First-principles data

At the optB86b-vdW on r2SCAN geometries level, scandium vacancy diffusion in ScAl (#221) (self-diffusion) (remark: not checked against measurements; the whole cell distorts, so it may depend on the cell's size; an upper bound; activation energies built on it missed their lab check) shows a migration barrier (in all three dimensions) of 1.45 eV.
At the r²SCAN level, diffusion of interstitial titanium in cubic Sc₂O₃ (#206) (path: the lowest for long-range travel, charge +2) (remark: not checked against measurements) shows a migration barrier of 2.13 eV and a migration volume (positive if pressure raises the barrier) of 2.4 Å³.
At the PBEsol on r2SCAN geometries level, diffusion of interstitial antimony in WN (#221) (remark: not checked against measurements) shows a migration barrier (in all three dimensions) of 4.85 eV, a solution energy at the highest saddle (against bulk Sb) of 9.99 eV, an energy of the true interstitial above the lowest form, where it takes a host atom's site of 0.87 eV and a migration barrier as a true interstitial, never resting on a host atom's site of 3.99 eV.
According to optB86b-vdW on r2SCAN geometries, diffusion of interstitial calcium in Ta₅N₆ (#193) (remark: not checked against measurements; a lower path may be missing; may be a little too low, as the path may rely on the cell's periodic images) has a migration barrier (along [001]) of 7.97 eV and a solution energy at the highest saddle (against bulk Ca) of 7.71 eV.
At the RPBE on r2SCAN geometries level, vacancy-mediated titanium diffusion in HfB₂ (#191) (substitutional on the Hf site, paired with V_Hf) (remark: not checked against measurements; activation energies built on it missed their lab check) shows a migration barrier (within the (001) plane) of 6.02 eV, a upper bound on the migration barrier (in all three dimensions) of 8.43 eV and a top of the highest hop in which the guest moves (above the lowest guest-vacancy pair) of 5.41 eV.
At the RPBE on r2SCAN geometries level, diffusion of interstitial chromium in MoN (#62) (cell edges ordered b < c < a) (remark: not checked against measurements; the perfect host can distort, which makes this less sure) shows a migration barrier (along [010]) of 3.52 eV, a upper bound on the migration barrier (within the (001) plane) of 3.65 eV, a upper bound on the migration barrier (in all three dimensions) of 3.82 eV and a solution energy at the highest saddle (against bulk Cr) of 7.63 eV.
According to RPBE, diffusion of the pair of substitutional W and a vacancy on Al sites along the Σ5 (310)[001] symmetric tilt grain boundary in CsCl-type RhAl (remark: not checked against measurements) has a migration barrier (along [1-30]) of 4.03 eV.
At the GGA-PBEsol level, Fe migration by the vacancy mechanism in theta-Al2O3 (C2/m) (path: the lowest for long-range travel along one line, on Al's site, paired with a vacancy of Al, charge -3) (remark: not checked against measurements) shows a migration barrier of 2.38 eV.
At the RPBE on r2SCAN geometries level, diffusion of interstitial vanadium in Mo₃Si (#223) (remark: not checked against measurements) shows a migration barrier (in all three dimensions) of 0.70 eV and a solution energy at the highest saddle (against bulk V) of 6.62 eV.
At the optB86b-vdW on r2SCAN geometries level, vacancy-mediated vanadium diffusion in Ta₂C (#164) (substitutional on the Ta site, paired with V_Ta) (remark: not checked against measurements; activation energies built on it missed their lab check) shows a migration barrier (within the (001) plane) of 3.10 eV, a upper bound on the migration barrier (in all three dimensions) of 4.65 eV and a top of the highest hop in which the guest moves (above the lowest guest-vacancy pair) of 3.04 eV.
According to optB86b-vdW on r2SCAN geometries, vacancy-mediated hafnium diffusion in W₂C (#162) (substitutional on the W site, paired with V_W) (remark: not checked against measurements; activation energies built on it missed their lab check) has a migration barrier (within the (001) plane) of 3.02 eV, a upper bound on the migration barrier (in all three dimensions) of 3.21 eV and a top of the highest hop in which the guest moves (above the lowest guest-vacancy pair) of 2.81 eV.
According to r²SCAN, diffusion of the N vacancy along the Σ5 (001) twist grain boundary in rock-salt TiN (remark: not checked against measurements) has a migration barrier (along [310]) of 2.03 eV, a migration barrier (along [-130]) of 2.03 eV, a migration barrier in the easiest direction minus the bulk's of -1.75 eV and a migration barrier in the easiest direction minus the bulk's, plus the segregation energy of -2.85 eV.
At the HSE level, B migration by the interstitial mechanism in zinc-blende AlAs (F-43m) (path: the lowest for long-range travel, charge -1) (remark: not checked against measurements) shows a migration barrier of 0.40 eV.
At the RPBE on r2SCAN geometries level, diffusion of interstitial vanadium in ZrSi₂ (#63) (lattice parameters ordered b > a > c) (remark: not checked against measurements) shows a migration barrier (within the (010) plane) of 2.92 eV, a upper bound on the migration barrier (in all three dimensions) of 5.38 eV and a solution energy at the highest saddle (against bulk V) of 3.78 eV.
According to r²SCAN, diffusion of the interstitial B in bulk C11b WSi2 (remark: not checked against measurements) has a migration barrier of 1.72 eV.
According to optB86b-vdW on r2SCAN geometries, diffusion of interstitial iron in TiB₂ (#191) (remark: not checked against measurements) has a migration barrier (within the (001) plane) of 0.19 eV and a migration barrier (in all three dimensions) of 2.05 eV.
At the r²SCAN level, diffusion of interstitial gold in Ta₄N₅ (#87) (remark: not checked against measurements; a lower, disordered structure isn't counted) shows a migration barrier (along [001]) of 4.09 eV, a upper bound on the migration barrier (in all three dimensions) of 4.43 eV and a solution energy at the highest saddle (against bulk Au) of 10.24 eV.
At the PBEsol on r2SCAN geometries level, diffusion of interstitial magnesium in IrSi (#62) (lattice constants ordered as b < a < c) (remark: not checked against measurements) shows a migration barrier (along [010]) of 1.13 eV, a migration barrier (within the (100) plane) of 1.67 eV, a migration barrier (in all three dimensions) of 1.96 eV, a solution energy at the highest saddle (against bulk Mg) of 2.98 eV, an energy of the true interstitial above the lowest form, where it takes a host atom's site of 0.83 eV and a migration barrier as a true interstitial, never resting on a host atom's site of 0.84 eV.
According to HSE06 on r2SCAN geometries, vacancy-mediated nickel diffusion in TaB₂ (#191) (substitutional on the Ta site, paired with V_Ta) (remark: not checked against measurements; a hybrid on so coarse a k-mesh is unreliable in a metal; activation energies built on it missed their lab check) has a migration barrier (within the (001) plane) of 5.10 eV and a top of the highest hop in which the guest moves (above the lowest guest-vacancy pair) of 5.10 eV.
At the PBEsol on r2SCAN geometries level, vacancy-mediated rhodium diffusion in RuSi (#221) (substitutional on the Si site, paired with V_Si) (remark: not checked against measurements; an upper bound; activation energies built on it missed their lab check) shows a migration barrier (in all three dimensions) of 2.11 eV and a top of the highest hop in which the guest moves (above the lowest guest-vacancy pair) of 1.86 eV.
According to RPBE on r2SCAN geometries, vacancy-mediated titanium diffusion in Ni₃Si (#221) (substitutional on the Ni site, paired with V_Ni) (remark: not checked against measurements; an upper bound; activation energies built on it missed their lab check) has a migration barrier (in all three dimensions) of 0.93 eV and a top of the highest hop in which the guest moves (above the lowest guest-vacancy pair) of 0.32 eV.
At the GGA-PBEsol level, migration of the Sc_In–Vac_In pair in ZB InP (path: the lowest for long-range travel, charge -3) shows a migration barrier of 1.44 eV.
According to RPBE, a single Mo adatom on the Al-terminated C2/m Al₈Mo₃(201) surface (ideal cut, cell with β = 101°) (remark: the same calculation in r2SCAN missed its lab check on pure metals' adatoms; its lowest form is Mo on Al's site plus Al adatom; a lower path may exist; may not be converged with the cell's size; uses lower magnetic states in which it wasn't relaxed; another, rearranged cut of this plane is lower; this ideal face wouldn't be stable in equilibrium) has a migration barrier (along [0-10]) of 0.89 eV, an activation energy of diffusion, formation plus migration (along [0-10], stoichiometric crystal at 300 °C) of 1.42 eV, a migration barrier counted from the lowest metastable state on its path (along [0-10]) of 0.58 eV, a migration barrier (across [0-10]) of 3.16 eV, an activation energy of diffusion, formation plus migration (across [0-10], stoichiometric crystal at 300 °C) of 3.68 eV and a saddle-point energy relative to the unreconstructed defect (across [0-10]) of 1.99 eV.
At the optB86b-vdW on r2SCAN geometries level, diffusion of interstitial iridium in NbN (#187) (remark: not checked against measurements) shows a migration barrier (within the (001) plane) of 1.83 eV, a upper bound on the migration barrier (in all three dimensions) of 2.80 eV and a solution energy at the highest saddle (against bulk Ir) of 13.01 eV.